DFT results

When CH3C(CH2)O* dissociation into CH3CO* and CH2* on Cu(111) is calculated with rev-vdW-DF2 (remark: this method missed its lab check), the ETS − EIS, with the adsorbed reactant as initial state is 1.59 eV. We ran CCSD(T)//ωB97X-D3(BJ) on Br atom loss from gaseous PFBr to form PF (remark: not checked against measurements) and found that its D_0 is 2.75 eV. We ran HSE06 ΔSCF on r2SCAN+rVV10 geometries on an O atom (in a molecule with no bond to the surface; bonded to H and C; donating an H bond to N) of intact adsorbed HCOOH on amorphous Si3N4 slab terminated by NH2 (4.3 nm⁻²) and NH (4.3 nm⁻²) (coverage 0.86 per nm²) (remark: not checked against measurements; one small patch, and a learned potential made the glass; the surface is metastable, as it has a lower form) and found that its change in oxygen 1s binding energy from that of oxygen bonded to hydrogen and carbon in HCOOH vapor is -3.73 eV. We ran DFT (PBEsol) on O-deficient, Er-doped monoclinic Hf0.5Zr0.5O2 (P21/c), 12.5% of cation sites holding Er and 3.12% of O sites empty for charge neutrality (stress-free, one quasi-random Hf14Zr14Er4O62 cell) (remark: not checked against measurements) and found that its orientationally averaged ε∞ is 4.97.